Simulation summary

[transition-state theory on rev-vdW-DF2//r2SCAN+rVV10] otherwise H-covered Ge(001) with a (2×1) reconstruction, reaction CH3* + H* → CH4(g) (recombinative desorption) at facing atoms of two dimer rows (Ge-CH3 and Sn-H), 2.56 nm² supercell (remark: r2SCAN+rVV10 missed its lab check on barriers): log10 of the rate coefficient for crossing the barrier, in s⁻¹, at 300 °C = -2.1, log10 of the rate coefficient for crossing the barrier, in s⁻¹, at 400 °C = 0.1, log10 of the rate coefficient for crossing the barrier, in s⁻¹, at 500 °C = 1.8
[transition-state theory on HSE06-D3(BJ)//r2SCAN+rVV10] InAs (110) surface, otherwise clean, reaction C2H5* + H* → C2H6(g) (recombinative desorption) at two bonded surface atoms (In-C2H5 and As-H), 1.57 nm² supercell (remark: r2SCAN+rVV10 missed its lab check on barriers): log10 of the rate coefficient for crossing the barrier, in s⁻¹, at 400 °C = 1.8, log10 of the rate coefficient for crossing the barrier, in s⁻¹, at 550 °C = 3.8, log10 of the rate coefficient for crossing the barrier, in s⁻¹, at 700 °C = 5.2